Simulation summary

r2SCAN meta-GGA run on LaNi₃Pt₂ (space group No. 65) finished: maximum on-site magnetic moment = 0.62 μ_B, saturation magnetic polarisation Js = 0.20 T, absolute DOS spin polarization at EF = 49 %, E(lowest non-FM order) − E(FM) = 22 meV per magnetic atom
a learned potential, quasi-harmonic to first order, on a structure that the potential relaxed and DFT didn't run on Mg2CoMoO6 (space group R3) finished: MLIP-predicted CLTE at T = 300 K, averaged over the three axes = 10.6 ppm/K, average coefficient of linear thermal expansion between 300 and 1000 K from a machine-learned interatomic potential = 12.1 ppm/K, MLIP-predicted mode-averaged Gruneisen parameter at T = 300 K = 1.44, constant-volume temperature derivative of pressure at 300 K from a machine-learned force field = 4.27 MPa/K, MLIP-predicted coefficient of thermal expansion αa at 300 K = 10.5 ppm/K, MLIP-predicted axial thermal expansion coefficient αb at 300 K = 10.5 ppm/K